| crystal | space group | system | theory | remark | result |
|---|---|---|---|---|---|
| Mg2CdSe2S | No. 36 | - | DFT-LDA | - | hole conductivity effective mass (directional harmonic mean) 0.468 m_0; mixing energy relative to Cd3Se2S and Mg3Se2S in the Cmc21 structure 5.070 meV/atom |
| KTlTiF6 | P3m1 | - | GGA-PBE | - | hole conductivity effective mass (directional harmonic mean) 2.043 m_0; highest zone-center phonon frequency of the computed cell 566.2 cm^-1; mixing energy relative to K2TiF6 and Tl2TiF6 in the P-3m1 structure 3.828 meV/atom; shear modulus (VRH average) 7.50 GPa; Hill Young's modulus EH 20.47 GPa; polycrystalline Poisson's ratio ν (Hill average) 0.365 |
| Na5Ag3Se4 | No. 215 | - | DFT-LDA | - | hole conductivity effective mass (directional harmonic mean) 0.203 m_0; shear modulus (VRH average) 18.73 GPa; Hill Young's modulus EH 49.31 GPa; highest zone-center phonon frequency of the computed cell 237.2 cm^-1; mixing energy relative to Na2Se and Ag2Se in the Fm-3m structure -8.403 meV/atom; polycrystalline Poisson's ratio ν (Hill average) 0.317 |
| BiSb5Se3Te6 | No. 8 | 2D sheet, layer number N = 1 | DFT-LDA | - | hole conductivity effective mass (directional harmonic mean) 0.222 m_0 |
| Mg2TiGeO6 | No. 146 | - | GGA-PBE | doubtful | hole conductivity effective mass (directional harmonic mean) 3.992 m_0 |
| SnSi5 | No. 11 | - | WC | doubtful: the gap is so narrow that the bands may be inverted | hole conductivity effective mass (directional harmonic mean) 0.243 m_0 |
| InGaSc2O6 | No. 146 | - | GGA-PBEsol | doubtful | hole conductivity effective mass (directional harmonic mean) 1.767 m_0 |
| Na3MnCAsO7 | No. 11 | - | GGA-PBE | doubtful | hole conductivity effective mass (directional harmonic mean) 1.949 m_0 |